Simulation summary

formula  symmetry  case  functional  remark  result
Ta5NbRu6  C2/m, No. 12  neutral vacant Ru site (Va_Ru) (next to 2 Nb, 5 Ru and 6 Ta), vs. pure elements, 24 atoms/cell  AM05  doubtful: it includes the strain energy of another functional's geometry  formation enthalpy 2.9 eV
Ba2Se3  Cmc21, No. 36  Ba-site Cs (Cs_Ba), substitution level 1/12  DFT-r2SCAN  -  net μ_spin per cell 1 μB; maximum local spin moment 0.171 μB
cupric sulfate  P21/m, No. 11  sheet, 3 ML  rev-vdW-DF2  not the ground state  electron affinity χ 7.1 eV
niobyl arsenate  P4/n, No. 85  (1 0 0) surface, 16.5 Å thick film  DFT-HSE06  -  calculated band gap E_g 4.1 eV
Mg3Sc4Cu  P4/mmm  (110) surface, 11.5 Å film  MACE-MPA-0 (machine-learned potential)  -  surface energy σ 1.0 J m-2
AgPd7Al  Imm2, No. 44  -  DFT-PBEsol  -  formation energy -0.3 eV atom⁻¹
Ca2Ir5B4  Fmmm, No. 69  neutral vacant Ir site (Va_Ir) (site 1 of 3), 44-site supercell  DFT-HSE06  -  density of states N(E) averaged over approximately E_F ± 0.4 eV 0.148 states/eV per atom
Sc4AgZn2Al  R-3m  neutral Al vacancy, 32-atom cell, from the pure elements  PET-OMat-S (machine-learned potential)  -  formation enthalpy 1.8 eV
TaMo5Pt10  Immm  -  DFT-r2SCAN  -  average volume per atom 15 Å³ per atom
ordered In0.875Ga0.125As  Cmm2, No. 35  -  DFT-HSE06  -  calculated widest gap in the density of states around E_F 0.442 eV; calculated gap between the highest occupied and lowest unoccupied levels 0.442 eV
Nb2Tl5S4Br9  C2/m  Cd substituting for Tl (6-fold site), 1 in 10  DFT-HSE06  -  calculated widest gap in the density of states around E_F 2.391 eV; calculated gap between the highest occupied and lowest unoccupied levels 0.000 eV
TiNbAl2  I-4m2  Ga substituting for Al (site 1 of 2), 1 in 18  DFT-HSE06  -  density of states N(E) averaged over approximately E_F ± 0.4 eV 0.479 states/eV per atom
silver(I) tricyanomethanide  Ima2, No. 46  N-site B (B_N) (site 2 of 2), dopant: B, 16.7%  HSE06+D3(BJ)  -  calculated gap between the highest occupied and lowest unoccupied levels 2.143 eV
K2NiF4-type Ba2ZrO4  -  (1 0 0) surface, 10.4 Å thick film  SOGGA  doubtful: it includes the strain energy of another functional's geometry  surface energy σ 0.9 J m-2
BaIrPtGa2  P4/nmm, No. 129  -  r²SCAN-L  -  calculated band gap E_g 0.0 eV
ReNi4  I4/m  -  DFT-r2SCAN  -  density of states N(E) averaged over approximately E_F ± 0.4 eV 0.814 states/eV per atom
AmOCl  P4/nmm  neutral O vacancy, 24-atom cell, from the pure elements  DFT-PBEsol  -  formation enthalpy 4.1 eV
La2AuSb4  P-4m2, No. 115  -  DFT-PBEsol  -  formation energy -0.8 eV atom⁻¹
ordered NbCu2Al0.25Ga0.75  I4/mmm, No. 139  -  PET-OMAD-S (machine-learned potential)  -  polycrystalline transverse sound velocity 2.313 km s⁻¹; Θ_D (elastic) 324.0 K
LaCuIn  P-62m, No. 189  -  MACE-MPA-0 (machine-learned potential)  -  c44 39.95 GPa; ν_H 0.288; longitudinal wave velocity of the polycrystalline aggregate 3.503 km s⁻¹; polycrystalline transverse sound velocity 1.913 km s⁻¹; Θ_D (elastic) 220.7 K
ZrRhPdAl  I-4m2, No. 119  -  r²SCAN+rVV10  -  density of states N(E) averaged over approximately E_F ± 0.2 eV 0.340 states/eV per atom; Fermi velocity averaged over the Fermi surface 2.898 10⁵ m/s
HfRhCuAl  F-43m, No. 216  (1 1 0) surface, 6.6 Å thick film  optPBE-vdW  -  density of states N(E) averaged over approximately E_F ± 0.2 eV 0.586 states/eV per atom
Zr6SnGeSi2  Amm2  -  DFT-r2SCAN  -  density of states N(E) averaged over approximately E_F ± 0.4 eV 0.701 states/eV per atom; mixing energy relative to Zr3GeSi and Zr3SnSi in the Cmmm structure 6.500 meV/atom
Ba2MnO4  I4/mmm, No. 139  (0 0 1) surface, 13.1 Å thick film  DFT-r2SCAN  not the ground state  surface energy σ 0.4 J m-2